DFT results

an adlayer of cymene on Ru(10-11), 1.59 nm² cell, cymene: p-cymene
functional: rev-vdW-DF2
remark: not checked against measurements; a forced packing, past saturation
average adsorption energy per adsorbate at a coverage of 2.5 nm⁻² (negative if bound): -1.82 eV